First-principles data

r2SCAN+rVV10 run on triclinic CuC3NH4I (P-1, No. 2) (remark: without LO-TO splitting) finished: highest optical phonon frequency at Γ = 3163 cm-1
r2SCAN meta-GGA run on calcite-type gallium orthoborate finished: temperature derivative of the energy gap at 300 K = -1.06 meV/K, energy gap shift due to zero-point motion = -758 meV, total bandgap shift (zero-point + thermal) at 300 K = -919 meV, ΔE_g (0 K → 300 K) = -161 meV, average high-frequency dielectric constant ε_∞ = 3.50
r2SCAN+rVV10 run on Cd2Ge2As3P (C2), at 600 K finished: a-axis lattice thermal conductivity of a single 100 nm grain = 1.6 W m⁻¹ K⁻¹, lattice thermal conductivity along the b axis within a single 100 nm grain = 1.8 W m⁻¹ K⁻¹, lattice thermal conductivity along the c axis within a single 100 nm grain = 1.7 W m⁻¹ K⁻¹
r2SCAN meta-GGA run on tetragonal La2Cu2In (P4/mbm, No. 127) finished: transition temperature T_c calculated with μ* set to 0.10 = 2.8 K, transition temperature T_c calculated with μ* set to 0.16 = 1.4 K